First-principles data

(110) Sr3Cu2Ge3 surface (Cmcm), slab thickness = 7.9 Å
functional: GGA-PBEsol
mean density of states in a window of roughly ±0.2 eV centred on EF: 0.810 states/eV per atom

Zr4Co7Ge6 (Im-3m), Ag-on-Zr substitution (Ag_Zr), substitution level 1/8
functional: vdW-DF2
mean density of states in a window of roughly ±0.4 eV centred on EF: 0.544 states/eV per atom

Ca2RhPt3 (R-3m)
functional: rev-vdW-DF2
mean density of states in a window of roughly ±0.4 eV centred on EF: 0.537 states/eV per atom

Hf10PtSb5 (C2), neutral Hf vacancy defect (Vac_Hf) (15-fold site), 32-atom host supercell
functional: BLYP
mean density of states in a window of roughly ±0.4 eV centred on EF: 0.744 states/eV per atom

(100) LuCuAs2 surface (P4/nmm), slab thickness = 9.5 Å
functional: HSE06 hybrid DFT
work function: 4.59 eV

(111) L12 Pt3Sn surface (Pm-3m), slab thickness = 9.3 Å
functional: GGA-PBEsol
work function: 5.24 eV

SiGeO4 (Cmmm), (010) surface, 12.3 Å film
functional: HSE06@PBE
EA: 4.93 eV

Hf2Ge (I4/mcm), Sr substituting for Hf, 1 in 16
functional: r2SCAN meta-GGA
mean density of states in a window of roughly ±0.4 eV centred on EF: 0.536 states/eV per atom

Zr2TiNb3N6 (P3m1), neutral N vacancy defect (Vac_N) (site 1 of 6), 48-atom host supercell
functional: vdW-DF3-opt1
mean density of states in a window of roughly ±0.4 eV centred on EF: 0.381 states/eV per atom

InAu3Sn (Pmmn)
functional: PET-OMat-S (machine-learned potential)
remark: without LO-TO splitting
highest-frequency Γ mode without LO–TO splitting: 150 1/cm

ScMoC2 (P6_3/mmc)
functional: HSE06 hybrid DFT
remark: doubtful: it includes the strain energy of another functional's geometry
formation energy: -0.43 eV per atom

WReS4 (Pmmn), ultrathin sheet, 1L
functional: vdW-DF3-opt2
mean density of states in a window of roughly ±0.2 eV centred on EF: 0.478 states/eV per atom